## an O vacancy near the interface of HfO2 on Si(001), 5.2 Å into the amorphous HfO2 from interface 2, the lower (001) face of Si against HfO2, at a site bonded to 3 Hf
r2SCAN meta-GGA results
remark: one site in one model; one charge is only metastable; the glass itself may hold the carrier; the same calculation in HSE06 missed its lab check
transition level above valence band of Si (+1/0): 0.94 eV

## Si vacancy near the SiO₂/Si(001) interface (model 3), Si side of interface 2, 2.0 Å in, site bound to 4 Si
HSE06 hybrid DFT results
remark: one site in one model; one charge is only metastable; a nearby site is lower; a lower state of another sort isn't counted; this method missed its lab check
transition level above valence band of Si (+2/+1): -0.25 eV
transition level below conduction band of Si (+2/+1): 1.38 eV
transition level above valence band of amorphous SiO2 (+2/+1): 3.90 eV
transition level below conduction band of amorphous SiO2 (+2/+1): 3.58 eV